Simulation summary

1. PbBiBS4 [P21]: r2SCAN+rVV10 average electron effective mass 0.50 mₑ